{"compound": "Rb2K2ZnCdPbSn", "space_group": "Cm", "system": "1 + 1 superlattice", "method": "GGA-PBEsol", "volume [Å³/atom]": 38}
{"compound": "MnPtNi6", "space_group": "P4/mmm", "system": "2 + 2 superlattice", "method": "OFR2", "density of states within about 0.4 eV of the Fermi level [states/eV per atom]": 1.133, "spin polarisation near the Fermi level [%]": -28.97, "largest spin moment on one atom [μB]": 3.399}